* MgCo₆As₄ (magnesium cobalt arsenide) in P6̄m2, #187: r2SCAN meta-GGA Co 3d contribution to N(EF) in states per eV per Co atom 0.43, As 4s contribution to N(EF) in states per eV per As atom 0.017, As 4p contribution to N(EF) in states per eV per As atom 0.14
* Co3Ni2Ir3 in C2/m: r2SCAN meta-GGA magnetic moment 1.2 Bohr magnetons per atom
* Ba₃F₈ (barium fluoride) in Cm, #8: r2SCAN meta-GGA E_hull 74 meV/atom, E_coh per atom 4.55 eV per atom, volumetric mass density 4.83 g/cm³
* NaUF5·H2O in P21/c: r²SCAN+U average QTAIM atomic volume of Na 8.7 Å3, average QTAIM atomic volume of U 15.1 Å3, average QTAIM atomic volume of O 19.0 Å3, average QTAIM atomic volume of H 2.0 Å3, average QTAIM atomic volume of F 13.8 Å3
* Ti-Ir-Pd-Ga compound Ti₂IrPdGa₂ in P6̄m2, #187: r2SCAN meta-GGA theoretical band gap 0.0 eV
* Ag3SF6 in Cmc21: r²SCAN+rVV10 G 7.2 GPa, E-modulus 20.2 GPa, Poisson's ratio 0.40, volumetric mass density 5.40 g/cm³, modulus of hydrostatic compression 32.1 GPa, universal anisotropy index (5G_V/GR + KV/KR − 6) 6.0
* Au-In-Al compound Au₁₂In₃Al in P4/mmm, #123: r2SCAN meta-GGA occupation n_3p per Al atom 2.4, occupied Al 3p band center relative to the Fermi level -4.49 eV
* SrPuNbO6 in P-31c: r2SCAN meta-GGA cell volume per atom 15 Å^3/atom